Simulation summary

At the LAK level, Mo₃As₂P [R32, rhombohedral] shows a computed band gap of 0.00 eV.